First-principles data

We ran TM on a neutral Si vacancy (site 4 of 4) in Ti4RuNi3Si4 (Pm) (24-atom cell) and found that its density of states within about 0.4 eV of the Fermi level is 0.771 states/eV per atom.